Computed values

Task: estimate the MACE-MPA-0 (machine-learned potential) result for TiTa2Ru5Al2 (P4/mmm).
Answer: formation energy -0.63 eV/atom

Task: estimate the HSE06 result for Hg substituting for In (next to 5 In and 6 Pd) in PdIn (C2/m) (1 in 15).
Answer: density of states within about 0.4 eV of the Fermi level 0.311 states/eV per atom

Task: estimate the rVV10 result for phosphorus substituting for sulfur (PS) (1-fold site) in BiSbOS2 (P4/nmm) (P doping level: 12.5%) (remark: doubtful).
Answer: net spin moment of the cell 0.250 μB and largest spin moment on one atom 0.081 μB

Task: estimate the HSE06 result for phosphorus substituting for arsenic (PAs) (site 2 of 2) in a sheet of As2S2Se (sublattice concentration 1/8) (remark: doubtful).
Answer: ionization energy 6.19 eV